We ran r2SCAN meta-GGA on ZnGa2Al9 (space group P4/mmm) and found that its interband ε2 at 0.5 eV is 210, its interband ε2 at 0.75 eV is 90, its interband ε2 at 1 eV is 33, its interband ε2 at 1.25 eV is 18, its interband ε2 at 1.5 eV is 22 and its interband ε2 at 2 eV is 31. We ran r2SCAN meta-GGA on WCoSi (space group Pnma) and found that its d ln μ/d ln V of the magnetic moment μ is 14.2 and its K is 271 GPa. We ran r2SCAN meta-GGA on BaSnO3 (space group P21/c) and found that its mean Bader charge on barium atoms is 1.57 e, its mean Bader charge on tin atoms is 2.49 e and its mean Bader charge on oxygen atoms is -1.35 e. We ran r2SCAN meta-GGA on Sc2W3Si4 (space group Pnma) and found that its minimum Si–Si interatomic distance is 2.48 Å, its distance between the nearest tungsten and silicon atoms is 2.49 Å and its distance between the nearest scandium and silicon atoms is 2.69 Å. When LaZnInS3 (space group Pnma) is calculated with r2SCAN meta-GGA, the Vzz(La) is 5.91 ×10²¹ V/m², the La quadrupolar asymmetry parameter ηQ is 1, the absolute value of eQV_zz/h at the lanthanum nucleus is 29.4 MHz, the highest zero-field quadrupole resonance frequency of the La nuclei is 5.63 MHz, the Vzz(Zn) is -4.35 ×10²¹ V/m² and the Zn quadrupolar asymmetry parameter ηQ is 0.79. When Na2C3O2 (space group C2/c) is calculated with HSE06 hybrid DFT, the calculated energy band gap is 5.09 eV. We ran r2SCAN meta-GGA on Ta4FeRu3 (space group I4/mmm) and found that its Ta 5d contribution to N(EF) in states per eV per Ta atom is 0.70, its Fe 3d contribution to N(EF) in states per eV per Fe atom is 0.27 and its Ru 4d contribution to N(EF) in states per eV per Ru atom is 0.60. When Cr3FeNi12 (space group P4/mmm) is calculated with r2SCAN meta-GGA, the mean Bader charge on chromium atoms is 0.84 e, the mean Bader charge on iron atoms is 0.53 e and the mean Bader charge on nickel atoms is -0.25 e. We ran r2SCAN meta-GGA on MgSc2S3 (space group P-3m1) and found that its N(EF) is 0.35 per eV per atom. We ran r2SCAN meta-GGA on AcAu2In2 (space group I4/mmm) and found that its N(EF) is 0.45 per eV per atom. When Bi2MgRhO6 (space group P21/c) is calculated with r2SCAN meta-GGA, the net magnetic moment μ is 0.10 Bohr magnetons per atom. We ran r2SCAN meta-GGA on Sc3Ru2PdIn3 (space group P-62m) and found that its Vzz(In) is 9.99 ×10²¹ V/m², its In quadrupolar asymmetry parameter ηQ is 0.23, its absolute value of eQV_zz/h at the indium nucleus is 186 MHz and its highest zero-field quadrupole resonance frequency of the In nuclei is 30.9 MHz. When CaRuRhGe2 (space group I-4m2) is calculated with r2SCAN meta-GGA (remark: metallic, and in good metals electrons carry most of the heat), the B/G is 1.89, the speed of longitudinal sound waves is 5.18 km s⁻¹, the shear sound velocity is 2.89 km s⁻¹, the Debye sound velocity vD is 3.21 km s⁻¹, the Debye temperature is 365 K and the minimum lattice thermal conductivity is 0.89 W/mK. We ran r2SCAN meta-GGA on TaMnGe (space group P-62m) and found that its ΔEf is -0.34 eV/atom. We ran r2SCAN meta-GGA on Li4GaRhO6 (space group C2) and found that its free-carrier plasma frequency is 0.97 eV, its RMS Fermi velocity is 1.28 ×10⁵ m/s, its ρ0 × λ is 75.4 ×10⁻¹⁶ Ω m², its minimum plasma frequency is 0.60 eV, its maximum Drude plasma frequency is 1.14 eV and its resistivity–mean free path product along the best axis is 56.7 ×10⁻¹⁶ Ω m². We ran r²SCAN+rVV10 on C18H12CoN2S2 (space group P21/c) and found that its G-modulus is 6.8 GPa, its E is 17.8 GPa, its transverse contraction ratio is 0.32, its crystal density is 1.85 g/cm³, its K is 16.4 GPa and its elastic anisotropy index Aᵁ is 2.6.